DFT results

1. HfZrO4 (HZO) [Pc, #7], F at the O position paired with Ti at the Hf position (F(O)–Ti(Hf)), polar orthorhombic phase, Hf and Zr in alternate (001) planes, charge +2, spin 1/2, on the O site with 1 Hf and 2 Zr at a mean 2.11 Å, about C1 symmetry, nucleus: O with 1 Ti at 2.10 Å, 1 Hf at 2.16 Å, 1 O at 2.22 Å and 1 Zr at 2.36 Å, with the most spin: HSE ¹⁷O isotropic hyperfine coupling constant -63.6 MHz, A_dip(¹⁷O) (A∥ = A_iso + 2A_dip) -92.0 MHz, ¹⁷O nuclear quadrupole coupling e²Qq/h -8.53 MHz, asymmetry parameter of the electric-field-gradient (EFG) tensor 0.14, N↑ − N↓ in the atom's Voronoi cell 0.586 electrons, spin-up minus spin-down s occupation in the atom's PAW sphere 0.012 electrons
2. monoclinic zirconium dioxide [P21/c, #14], Al at the Zr position paired with the H interstitial (Al(Zr)–H(i)), charge +1, spin 1/2, about C1 symmetry, nucleus: O with 3 Zr at 2.05 to 2.17 Å, 2.67 Å from the atom with the most spin: DD-PBE0 on HSE06 geometries (remark: a lower, rearranged state exists) ¹⁷O isotropic hyperfine coupling constant -8.79 MHz, A_dip(¹⁷O) (A∥ = A_iso + 2A_dip) -11.2 MHz, ¹⁷O nuclear quadrupole coupling e²Qq/h -0.67 MHz, N↑ − N↓ in the atom's Voronoi cell 0.065 electrons
3. alpha-aluminum oxide [R-3c, #167], Ca at the Al position paired with Zn at the Al position (Ca(Al)–Zn(Al)), charge -1, spin 1/2, about C1 symmetry, nucleus: O with 2 Al at 1.84 to 1.90 Å, 1 Zn at 2.04 Å and 1 Ca at 2.12 Å, 2.2 Å from the atom with the most spin: DD-PBE0 on HSE06 geometries ¹⁷O isotropic hyperfine coupling constant -75.6 MHz, A_dip(¹⁷O) (A∥ = A_iso + 2A_dip) -72.0 MHz, ¹⁷O nuclear quadrupole coupling e²Qq/h -7.28 MHz, N↑ − N↓ in the atom's Voronoi cell 0.435 electrons
4. HfO2 [Pca21], La on Hf's site next to a vacancy of O, charge 0, spin 1/2, on the O site with 3 Hf at a mean 2.10 Å, about C1 symmetry, nucleus: O with 4 Hf at 2.12 to 2.24 Å, 2.17 Å from the atom with the most spin: PBEsol on HSE06 geometries (remark: the electron may be partly the host's own) ¹⁷O isotropic hyperfine coupling constant -10.7 MHz, A_dip(¹⁷O) (A∥ = A_iso + 2A_dip) -1.20 MHz, ¹⁷O nuclear quadrupole coupling e²Qq/h -1.43 MHz, N↑ − N↓ in the atom's Voronoi cell 0.010 electrons
5. cubic yttria [Ia-3, #206], Al at the Y position paired with an O interstitial (Al(Y)–O(i)), charge +1, spin 1/2, on the Y site with 6 O at a mean 2.28 Å, about C1 symmetry, nucleus: O with 1 Al at 1.94 Å and 3 Y at 2.33 to 2.51 Å, 3.04 Å from the atom with the most spin: r2SCAN on HSE06 geometries (remark: this charge is never the stable one; in a test radical the isotropic part was over 25% off the all-electron value) ¹⁷O isotropic hyperfine coupling constant -3.25 MHz, A_dip(¹⁷O) (A∥ = A_iso + 2A_dip) -4.02 MHz
6. anatase titanium dioxide, Y at the Ti position paired with Y at the Ti position (Y(Ti)–Y(Ti)), charge -1, spin 1/2, about C1 symmetry, nucleus: O with 3 Ti at 1.91 to 1.99 Å, 2.6 Å from the atom with the most spin: PBEsol on HSE06 geometries ¹⁷O isotropic hyperfine coupling constant -10.4 MHz, A_dip(¹⁷O) (A∥ = A_iso + 2A_dip) -12.2 MHz, N↑ − N↓ in the atom's Voronoi cell 0.077 electrons
7. α-quartz silica, C at the Si position paired with Hf at the Si position (C(Si)–Hf(Si)), charge +1, spin 1/2, about C1 symmetry, nucleus: O with 1 Si at 1.68 Å, with the most spin: PBEsol on HSE06 geometries ¹⁷O isotropic hyperfine coupling constant -24.1 MHz, A_dip(¹⁷O) (A∥ = A_iso + 2A_dip) -114 MHz, ¹⁷O nuclear quadrupole coupling e²Qq/h -12.7 MHz, N↑ − N↓ in the atom's Voronoi cell 0.781 electrons
8. β-gallium(III) oxide, Fe at the Ga position paired with Zr at the Ga position (Fe(Ga)–Zr(Ga)), charge +1, spin 5/2, on the Ga site with 6 O at a mean 2.00 Å and the Ga site with 6 O at a mean 2.00 Å, about C1 symmetry, nucleus: O with 3 Ga at 1.87 to 2.10 Å and 1 Fe at 2.05 Å, 2.05 Å from the atom with the most spin: PBEsol on HSE06 geometries ¹⁷O isotropic hyperfine coupling constant -9.90 MHz, A_dip(¹⁷O) (A∥ = A_iso + 2A_dip) -2.99 MHz, ¹⁷O nuclear quadrupole coupling e²Qq/h -2.54 MHz, N↑ − N↓ in the atom's Voronoi cell 0.107 electrons
9. MgO (magnesium oxide), Ga at the Mg position paired with the H interstitial (Ga(Mg)–H(i)), charge -1, spin 1/2, about C3v symmetry, nucleus: O with 5 Mg at 2.01 to 2.11 Å and 1 Ga at 2.28 Å, 2.28 Å from the atom with the most spin, mean of 3 alike: PBEsol on HSE06 geometries (remark: this charge is never the stable one) ¹⁷O isotropic hyperfine coupling constant -123 MHz, A_dip(¹⁷O) (A∥ = A_iso + 2A_dip) -11.9 MHz, ¹⁷O nuclear quadrupole coupling e²Qq/h -0.75 MHz, N↑ − N↓ in the atom's Voronoi cell 0.089 electrons
10. argutite (germania), Zn at the Ge position (Zn(Ge)), charge -1, spin 1/2, about D2h symmetry, nucleus: O with 2 Ge at 1.80 Å and 1 Zn at 2.02 Å, 2.02 Å from the atom with the most spin, mean of 2 alike: r2SCAN on HSE06 geometries (remark: in a test radical the isotropic part was over 25% off the all-electron value) ¹⁷O isotropic hyperfine coupling constant 5.74 MHz, A_dip(¹⁷O) (A∥ = A_iso + 2A_dip) 0.15 MHz
11. zircon-type hafnium silicate, B at the Si position paired with F at the O position (B(Si)–F(O)), charge +1, spin 1/2, about Cs symmetry, nucleus: O with 1 Si at 1.63 Å and 2 Hf at 2.09 to 2.34 Å, 2.85 Å from the atom with the most spin, mean of 2 alike: r2SCAN on HSE06 geometries (remark: in a test radical the isotropic part was over 25% off the all-electron value) ¹⁷O isotropic hyperfine coupling constant -4.67 MHz, A_dip(¹⁷O) (A∥ = A_iso + 2A_dip) -4.81 MHz
12. ZnO (zinc oxide), N interstitial (N(i)), charge 0, spin 1/2, about Cs symmetry, nucleus: O with 1 N at 1.36 Å and 2 Zn at 1.97 Å, 1.36 Å from the atom with the most spin: r2SCAN on HSE06 geometries (remark: in a test radical the isotropic part was over 25% off the all-electron value) ¹⁷O isotropic hyperfine coupling constant -35.7 MHz, A_dip(¹⁷O) (A∥ = A_iso + 2A_dip) -33.8 MHz
13. bixbyite In2O3 [Ia-3], Rh on In's site, charge +2, spin 1, on the In site with 6 O at a mean 2.18 Å, about Ci symmetry, nucleus: O with 4 In at 2.10 to 2.29 Å, 3.99 Å from the atom with the most spin, mean of 2 alike: HSE ¹⁷O isotropic hyperfine coupling constant -2.69 MHz, A_dip(¹⁷O) (A∥ = A_iso + 2A_dip) -1.55 MHz, ¹⁷O nuclear quadrupole coupling e²Qq/h -1.61 MHz, asymmetry parameter of the electric-field-gradient (EFG) tensor 0.46, N↑ − N↓ in the atom's Voronoi cell 0.030 electrons, spin-up minus spin-down s occupation in the atom's PAW sphere 0.001 electrons